Computed values

1. AlGaN$_{2}$ [P3m1, no. 156]: DFT (r2SCAN) magnetic moment 0.00 μB per atom
2. Sc5Rh4Ag [P4/mmm]: DFT (r2SCAN) magnetic moment 0.00 μB per atom
3. Cd$_{12}$Mg$_{4}$SeTe$_{15}$ [R3m, no. 160]: HSEsol magnetic moment 0.00 μB per atom
4. CaCoO$_{3}$ [C2/m, no. 12]: DFT (r2SCAN) magnetic moment 0.20 μB per atom
5. stannite CdCu$_{2}$SnTe$_{4}$: r2SCAN+rVV10 magnetic moment 0.00 μB per atom
6. O$_{6}$Sc$_{5}$ [C2/m, no. 12]: r2SCAN+rVV10 magnetic moment 0.00 μB per atom
7. AlLu$_{3}$O$_{6}$ [R$\bar{3}$, no. 148]: r2SCAN+rVV10 magnetic moment 0.00 μB per atom
8. Cu$_{4}$Ge$_{2}$Y [P4$_{2}$/mnm, no. 136]: DFT (r2SCAN) magnetic moment 0.00 μB per atom